r2SCAN+rVV10 gives La,Ce-codoped polar orthorhombic (Pca2_1) HfO2 with La on 12.5% and Ce on 6.25% of the cation sites and compensating vacancies on 3.12% of the O sites (stress-free, one quasi-random Hf26La4Ce2O62 cell, lowest unconstrained path found for polarization reversal in 32 formula units) (remark: the polar phase is strongly distorted) a volume per cation site (at the transition state) of 34.97 Å³ and a calculated band gap (at the transition state) of 2.05 eV.
r2SCAN+rVV10 gives one H2 molecule in amorphous-phase HfO2 (at one cell's bottleneck, in a ring of 4 Hf and 4 O atoms, centred 1.8 Å from the nearest atom of the undisturbed glass, closest contact H to O 1.74 Å, at the transition state) (remark: a learned potential made the glass; for the intact gas, which may also react with the glass) a Bader charge of the molecule of -0.04 e, a bond length in the molecule of 0.769 Å, a largest displacement of an atom of the glass of 0.38 Å and a strain energy of the glass of 0.50 eV.
PBEsol ΔSCF on r2SCAN+rVV10 geometries predicts that a Ti atom (in C4H12N2Ti; bonded to 2 N, and to 4 Ru of the surface) of the adsorbed product of the step Ti(NMe2)3* → Ti(NMe2)2* + NMe2* (earlier: Ti(NMe2)4 dissociates at its bond to NMe2) on bare Ru(0001) (coverage 0.99 per nm²) (remark: not checked against measurements; the product may have lower forms; less sure for a transition metal in a compound) has a core-level Ti 2p3/2 binding-energy shift (relative to Ti bonded to 4 N in gaseous Ti(NMe2)4, after adding the adsorbate-free surface's work function) of -0.94 eV.
r2SCAN on r2SCAN+rVV10 geometries gives a freestanding (101)-oriented tetragonal HfO2 (P42/nmc) thin film with a thickness of 6 cation layers (indexed on a 3.6 × 3.6 × 5.2 Å cell, bare, doped with 1 Ta for Hf and 1 N for O per 45 Å² cell, dopants in the second cation layer) (remark: not checked against measurements; includes the doped film's leaving its phase) a solution energy (taking up monoclinic TaON and giving off monoclinic HfO2) of -0.538 eV per Ta and a change on doping in the vacuum-level step (face near the dopants minus far face) of -2.61 eV.
PBE0-D3(BJ) predicts that the gas-phase reaction RhCp(vtms)(CO) → RhCp(CO) + SiMe3(vinyl) (vtms: vinyltrimethylsilane) (remark: not checked against measurements; a ground state's spin is unsure) has a bond dissociation enthalpy at 298 K of 207.9 kJ/mol and a reaction entropy at 298 K and 1 bar of 204 J/(mol K).
rev-vdW-DF2 gives NH3* decomposition to NH2* and H* on the (111) face of rhodium carrying 1.9 acetylacetonate groups per square nanometer (1.57 nm² cell, acac: acetylacetonate) (remark: this method missed its lab check on clean surfaces' barriers) an activation barrier from the adsorbed reactant of 1.48 eV and a reverse activation barrier from the separately adsorbed products of 1.16 eV.
ωB97M-V//ωB97X-D3(BJ) gives the gas-phase addition MoOCl4 + NH3 → Mo(NH2)(OH)Cl4 (remark: not checked against measurements) a reaction enthalpy at 298 K of 78.4 kJ/mol, a Gibbs energy of reaction at 100 °C and 1 bar of 130.3 kJ/mol, a Gibbs energy of reaction at 200 °C and 1 bar of 144.1 kJ/mol, a Gibbs energy of reaction at 300 °C and 1 bar of 157.7 kJ/mol and a Gibbs energy of reaction at 400 °C and 1 bar of 171.0 kJ/mol.
LDA predicts that a rock-salt MgO supercell with 1 of its 16 Mg atoms replaced by Be ((001) film at -1% biaxial strain, space group Cm, pseudocubic axes a ≤ b, single domain at 0 K and fixed strain) (remark: not checked against measurements; r2SCAN+rVV10 missed a lab check of how strain shifts anatase's soft mode; r2SCAN+rVV10 misses the rise in permittivity seen in real (Be,Mg)O films) has a polarization induced by 1 MV/cm (normal to the film, in the softer sense) of 0.87 μC/cm² and an energy density stored at 1 MV/cm (normal to the film, in the softer sense) of 0.44 J/cm³.
rev-vdW-DF2 predicts that SiHCl adsorbed on Mo(110) (remark: this method missed its lab check) has a formation energy (against SiH4(g), HCl(g) and H2(g)) of -2.68 eV.
vdW-DF2 predicts that CF4/NH-terminated TiN(111), NH filling the next N layer (coverage 1.08 per nm², intact) (remark: not checked against measurements; an idealized termination) has an adsorption energy (negative if bound) of -0.19 eV.
r²SCAN predicts that an extra Ga atom in amorphous TaN (relaxed from the largest voids, mean over sites) (remark: a learned potential made the glass) has a Bader charge of Ga (at rest) of 0.12 e, a Bader volume of Ga (at rest) of 14.8 Å³, a magnetic moment of Ga (at rest) of 0.0 μB and a distance from Ga to its nearest atom (at rest) of 2.15 Å.
HISS + transition-state theory with r2SCAN prefactors gives an O vacancy in amorphous In-Ga-Zn oxide (In:Ga:Zn = 4:2:3) (168-atom sample no. 3) (remark: a learned potential made the glass; not checked against measurements; corrected for the glass's own relaxation) a log10 of the defect's diffusivity in cm²/s (at 100 °C, Fermi level at the conduction band minimum, with trapping at charge 0) of -24.9, a log10 of the defect's diffusivity in cm²/s (at 200 °C, Fermi level at the conduction band minimum, with trapping at charge 0) of -19.8, a log10 of the defect's diffusivity in cm²/s (at 300 °C, Fermi level at the conduction band minimum, with trapping at charge 0) of -16.5 and a log10 of the defect's diffusivity in cm²/s (at 400 °C, Fermi level at the conduction band minimum, with trapping at charge 0) of -14.2.
ωB97M-V//ωB97X-D3(BJ) predicts that gaseous RuCpCl (name: chloro(cyclopentadienyl)ruthenium) has a change in the cation's energy on relaxing from the neutral's geometry of -0.17 eV.
scalar-relativistic LDA gives an isolated neutral Co–In atom pair (lowest electronic state found, head-on collision, by centre-of-mass energy) (remark: not checked against measurements) a distance of closest approach (at 1000 eV) of 0.612 Å and a distance of closest approach (at 3000 eV) of 0.440 Å.
PBEsol on r2SCAN+rVV10 geometries gives Sc substituting for Al paired with O substituting for N at the 180° domain wall on (10-10) in wurtzite AlN (the zigzag inversion boundary IDB*, charge +1, defect at (0.333, 0.667, 0) and (0.333, 0.667, -0.5) of the non-polar parent's cell, one defect per 93 Å² of wall, wall moving held flat) (remark: not checked against measurements; uncorrected for its images' field, which can attract the wall) a barrier for the wall to step through the defect (easier direction) of 2.961 eV, a barrier for the wall to step through the defect (harder direction) of 3.126 eV, a highest overall climb for the wall to pass the defect (easier direction) of 3.126 eV and a highest overall climb for the wall to pass the defect (harder direction) of 3.177 eV.
LAK on r2SCAN geometries gives an O atom (bonded to 3 Ga; 3.02 Å from the defect) at an O vacancy holding one H (charge -1; as H on metal; the missing O was bonded to 3 Ga; nearest metals Ga at 1.7 Å, Ga at 1.9 Å, Ga at 2.3 Å, Ga at 3.4 Å and Ga at 3.6 Å) in Ga2O3 with an amorphous structure (remark: such values missed their lab check; a learned potential made the glass; metals trap two of the electrons, and in HSE06 such forms are almost never as stable as charge +1) a quadrupole coupling C_Q of ¹⁷O of 5.88 MHz.
r2SCAN+rVV10 gives a free-standing (11-20) film of 5 cation layers cut from α (corundum, R-3c) Al2O3 (indexed on a 4.8 × 4.8 × 13.0 Å cell, bare) (remark: not checked against measurements) a mean cation Bader charge in cation layer 1 (counted from the surface, mean of both faces) of 2.50 e, a mean cation Bader charge in cation layer 2 (counted from the surface, mean of both faces) of 2.52 e and a mean cation Bader charge in cation layer 3 (counted from the surface, mean of both faces) of 2.52 e.
r2SCAN+rVV10 predicts that a surface N atom (bonded to 2 H and Si, and to N of the adsorbate; level with the adsorbate-free surface's top heavy atom) beside intact adsorbed NH on β-Si3N4(0001) surface with 6.0 NH2 and 6.0 NH groups per nm² (coverage 0.67 per nm²) (remark: at best metastable, as a reacted form is lower) has a shortest bond length N-H of 1.02 Å, a longest bond length N-H of 1.03 Å, a bond length N-Si of 1.85 Å and a bond length N-N (to the adsorbate) of 1.46 Å.
r2SCAN+rVV10 predicts that SiCl4 on fluorinated monoclinic ZrO2(001) with F_br at 7.5 nm⁻² (coverage 0.93 per nm², intact) (remark: at best metastable, as a reacted form is lower in r2SCAN+rVV10) has a shortest bond from adsorbate Cl to surface Zr of 3.04 Å and a largest change in Si-Cl bond length on adsorption of 0.032 Å.
HSE06//r2SCAN+rVV10 predicts that the reaction HBr(g) → HBr(surface, split or whole) on pristine AlN(10-10) after adsorption of 4.3 HBr/nm² (0.93 nm² cell) (remark: not checked against measurements) has a mean reaction energy (from zero up to this coverage) of -3.31 eV and a mean reaction energy (from 3.2 per nm² up to this coverage) of -3.30 eV.
transition-state theory on r2SCAN+rVV10 with RPBE's prefactor gives a single Ru adatom at a close-packed step of fcc Co(100) (remark: this method missed its lab check on barriers; the adatom is metastable, as it's lower once it enters or rearranges the surface; the prefactor is assumed, and may be tenfold off) a rate per path of descending the step by exchange (25 °C) of 18 s⁻¹, a rate per path of descending the step by exchange (100 °C) of 3100 s⁻¹, a rate per path of descending the step by exchange (250 °C) of 1.1e+06 s⁻¹ and a rate per path of descending the step by exchange (400 °C) of 2.9e+07 s⁻¹.
r²SCAN predicts that a Ga atom (neighbours O at 1.82, 1.86, 1.86 and 1.96 Å; nearest metal In at 3.01 Å; 2.01 Å from the defect) at an O vacancy (charge +1; the missing O was bonded to 1 In, 1 Ga and 2 Zn; nearest metals In at 1.7 Å, Ga at 2.0 Å, Zn at 2.3 Å, Zn at 2.6 Å and Ga at 3.5 Å) in InGaZnO4 (amorphous, quench rate = 3 K/ps) (remark: not checked against measurements; a learned potential made the glass; this method's Ga and In couplings were 30 to 70% too small in two measured radicals; the isotropic part lacks core polarization; this form is never the stable one in HSE06) has an isotropic ⁶⁹Ga hyperfine coupling of -29.1 MHz, a principal ⁶⁹Ga hyperfine value (smallest in size) of -23.3 MHz, a principal ⁶⁹Ga hyperfine value (middle in size) of -31.7 MHz and a principal ⁶⁹Ga hyperfine value (largest in size) of -32.2 MHz.
transition-state theory on ωB97M-V//r2SCAN+rVV10 gives the reaction O-H* + HfCp2Cl2 → O-Hf(C5H5)2Cl* + HCl (HfCp2Cl2 = dichlorobis(cyclopentadienyl)hafnium) on a-SiO2 with an OH site density of 4.1 sites/nm² (1.45 nm² cell, gas at 10 Pa) (remark: r2SCAN+rVV10 missed its lab check on sticking probabilities; a lower path may exist; one patch of a glass that a learned potential made; the adsorbed and transition states count from slightly different forms of the surface; the slab has a lower form) a Arrhenius activation energy of the reaction from the adsorbed state (250 °C) of 0.88 eV and a log10 of the rate constant of the reaction from the adsorbed state in s⁻¹ (250 °C) of 2.8.
HISS predicts that a vacant nitrogen site neighboring indium replacing gallium (VN–InGa) in wurtzite gallium(III) nitride (P63mc) (net spin 0 μB at charge +3 and 1 μB at charge +2) (remark: such values missed their lab check) has an emission width at 0 K (electron capture at charge +3) of 0.40 eV.